DFT results

| formula | symmetry | theory | result |
|---|---|---|---|
| Mg6PtAg | R-3m | DFT-r2SCAN | nearest neighbours (Mg–Mg) 2.80 Å; nearest neighbours (Mg–Pt) 2.82 Å; nearest neighbours (Mg–Ag) 2.90 Å |
| TlCu2SnCl8 | P-1 | r2SCAN+U+rVV10 | band centre from the valence band top (filled shells, Sn 5s) -8.91 eV; electrons per atom (filled shells, Sn 5p) 1.8; electrons per atom (filled shells, Cl 3p) 5.4; band centre from the valence band top (filled shells, Cl 3p) -2.80 eV |
| ThHTeBr | R3m | DFT-HSE06 | calculated band gap 2.58 eV |
| CsNa2As | Pmmn | r2SCAN+rVV10 | volume 33.1 Å³ per atom |